First-principles data

WNiP (space group P-62m), r2SCAN structure | HSE06 | ballistic-limit conductance per cross-sectional area, current crossing the (0001) plane: 0.444 ×10¹⁵ S/m² | ballistic-limit conductance per cross-sectional area, current crossing the (10-10) plane: 0.454 ×10¹⁵ S/m² | ballistic-limit conductance per cross-sectional area, current crossing the (11-20) plane: 0.457 ×10¹⁵ S/m² | ballistic-limit conductance per cross-sectional area, current crossing the (10-11) plane: 0.452 ×10¹⁵ S/m²
GaMe3 adsorbed on Si(100)-(2×1), with one H on each dimer atom, molecular adsorbate, areal density 0.85 nm⁻² | HSE06-D3//r2SCAN+rVV10 (remark: not checked against measurements; at best metastable, as a reacted form is lower in r2SCAN+rVV10) | binding energy to the surface (negative if bound): -0.58 eV
the CsCl-type NiAl(110) / about 10 Å of melt-quenched W2C / CsCl-type NiAl(110) junction, the lowest in energy of 3 small samples, listed from the bottom up, close-packed rows parallel | PBEsol (remark: the same calculation in r2SCAN missed its lab check; a learned potential made the glass; the film is partly ordered) | rigid-separation work at the weakest cleavage plane: 3.60 J/m^2 | relaxed separation work at the cut weakest under rigid separation: 3.33 J/m^2 | rigid work of separation (between the lower NiAl and the W2C): 4.56 J/m² | rigid work of separation (between the W2C and the upper NiAl): 3.77 J/m²
aqueous cleavage of the Si-O bond of SiF3-OSi(CH3)3 (a cluster model of a silylated oxide or low-k film) by HF with H3O⁺, explicit solvation by 3 extra waters, 1 molar etchant in preassociated form, associative channel | LC-ωPBE-D3(BJ)/SMD//B3LYP-D4 (remark: this method missed its lab check; the change with temperature is unreliable) | log10 k (Eyring, per bond, k in s⁻¹, 80 °C, 1 M preassociated etchant): 2.4
β-Si3N4 (0001) with surface densities of 6.0 nm⁻² for NH2 and 6.0 nm⁻² for NH, surface N atom (bonded to 2 Si, and to Hf of the adsorbate; 1.4 Å below the adsorbate-free surface's top heavy atom) beside the adsorbed product of the step Hf-N-H* + SiH2I2 → Hf-N-SiH2I* + HI (earlier: HfCl4 binds at N-H and loses Cl as HCl, then NH3 replaces the grafted group's Cl with NH2, releasing HCl (three times)), surface coverage 0.67 nm⁻² | PBEsol ΔSCF on r2SCAN+rVV10 geometries (remark: its lab check passed, but had no case like this; the product may have lower forms) | binding energy Eb of the nitrogen 1s level with respect to the vacuum level of the surface without adsorbates (calibrated to one measured line): 399.79 eV | XPS chemical shift of N 1s from the substrate component: -0.77 eV
splitting of SiHN(CH3)2* into co-products N(CH3)2* and SiH* on the (321) face of molybdenum | optB88-vdW//rev-vdW-DF2 (remark: the same calculation in rev-vdW-DF2 missed its lab check; further bonds break past the saddle) | ETS − EIS, with the adsorbed reactant as initial state: 0.23 eV
fcc Ir(111) / 4 atomic planes of fcc Al(111) / fcc Ir(111) junction, listed from the bottom up, strained by up to 2.5%, close-packed rows parallel, the two leads twinned | RPBE (remark: the same calculation in r2SCAN missed its lab check; an idealized interface; a layer is distorted or partly rebuilt) | work of adhesion between the aluminum and the upper iridium: 4.32 J/m^2
tetragonal Ta4N3 (space group I4/mmm, No. 139), Ni dopant on a Ta site, ordered alloy, lowest-energy inequivalent site | PBEsol on r2SCAN geometries (remark: not checked against measurements) | solution energy of Ni relative to bulk Ni and bulk Ta: 1.78 eV